When AlH₃I adsorbed on the ZrAl₃(110) surface, D0₂₃ structure, Al-terminated is calculated with rev-vdW-DF2, the shortest bond from adsorbate Al to surface Al is 2.71 Å, the shortest bond from adsorbate Al to surface Zr is 2.83 Å, the shortest bond from adsorbate H to surface Al is 1.73 Å, the shortest bond from adsorbate I to surface Al is 2.85 Å, the longest Al-H bond length within the adsorbate is 1.90 Å and the Al-I bond length within the adsorbate is 2.73 Å.
We ran rev-vdW-DF2 on Al(Me-amd)(CH₃) adsorbed on Al-terminated Ni₂Al₃(101̄1) (Me-amd: N,N'-dimethylacetamidinate) and found that its shortest bond from adsorbate Al to surface Al is 2.56 Å, its shortest bond from adsorbate N to surface Al is 1.99 Å, its shortest bond from adsorbate C to surface Al is 2.05 Å, its longest Al-C bond length within the adsorbate is 2.51 Å, its Al-N bond length within the adsorbate is 1.97 Å and its longest C-N bond length within the adsorbate is 1.55 Å.